Simulation summary

Q: What does r2SCAN meta-GGA give for a neutral Ca vacancy (12-fold site) in Li4Ca3Si2N6 (space group C2/m) (30-atom cell)?
A: The total magnetization of the cell is 2 μ_B and the maximum site-projected spin moment is 0.214 μ_B.

Q: What does PBEsol+DMFT give for ordered Hf1.5Zr0.5Rh (space group P4mm, no. 99)?
A: The maximum PM-phase persistent d-shell moment is 0.082 μ_B and the maximum instantaneous local moment of a d shell is 1.224 μ_B.

Task: estimate the MS0 result for Ge incorporated on the Bi sublattice (GeBi) in MgAgBi (space group P4/nmm, no. 129) (1 in 8).
Answer: density of electronic states g(E) within roughly 0.4 eV on either side of the Fermi level 0.229 states/eV per atom

Q: What does WC give for the (100) surface of Ag2GeS3 (space group Imm2) (7.6 Å film)?
A: The electron affinity χ is 4.30 eV.

Task: estimate the HSE06 hybrid DFT result for a neutral N vacancy in Ba4Zn4N (space group I4/mmm) (36-atom cell).
Answer: density of electronic states g(E) within roughly 0.4 eV on either side of the Fermi level 0.657 states/eV per atom

Task: estimate the r²SCAN+SOC result for a neutral Sn vacancy (VSn) (4-fold site) in Sn2Se3 (space group Cc, no. 9) (30-atom cell, Se-rich) (remark: doubtful: it includes the strain energy of another functional's geometry).
Answer: E_form 0.66 eV

Task: estimate the DFT (PBEsol) result for Fe3Pt4Ni2(100) surface (space group C2/m, no. 12) (3.9 Å film).
Answer: density of electronic states g(E) within roughly 0.2 eV on either side of the Fermi level 1.074 states/eV per atom and electron spin polarization in an energy window around EF -55.37 %

Task: estimate the HSE06 hybrid DFT result for the (110) surface of ZrMoO4 (space group I41/amd) (3.5 Å film).
Answer: ionisation energy 4.41 eV

Q: What does PET-OMat-S (machine-learned potential) give for Sb substituting for Te (next to 1 Cd and 3 Zn) in MgCd2ZnTe4 (space group R3m) (1 in 16)?
A: The energy of substitution is 1.17 eV.

Q: What does DFT-LDA give for S incorporated on the Se sublattice (SSe) (site 1 of 2) in Pd3NiSe6 (space group R3, no. 146) (1 in 24) (remark: doubtful)?
A: The density of electronic states g(E) within roughly 0.4 eV on either side of the Fermi level is 0.518 states/eV per atom.

Q: What does DFT (PBEsol) give for ScAs (space group P6_3/mmc, no. 194)?
A: The density of electronic states g(E) within roughly 0.4 eV on either side of the Fermi level is 0.190 states/eV per atom.

Q: What does DFT (PBEsol) give for GaAl2P3 (space group Cmc21)?
A: The mean atomic volume is 20.3 Å³/atom.

Task: estimate the rVV10 result for F substituting for S in 1T-TiS2 (space group P-3m1) (1 in 18).
Answer: energy of substitution -2.55 eV

Task: estimate the r²SCAN+rVV10 result for Tl2HgSnTe4 (space group I-42m).
Answer: theoretical direct band gap 0.823 eV

Task: estimate the DFT (PBEsol) result for Hf incorporated on the Sc sublattice (HfSc) in ScMnAsO (space group P4/nmm, no. 129) (1 in 8).
Answer: density of electronic states g(E) within roughly 0.4 eV on either side of the Fermi level 0.364 states/eV per atom, electron spin polarization in an energy window around EF -13.24 % and maximum site-projected spin moment 1.668 μ_B

Q: What does optB86b-vdW give for IrGe4 (space group C2/c, no. 15)?
A: The density of electronic states g(E) within roughly 0.4 eV on either side of the Fermi level is 0.317 states/eV per atom.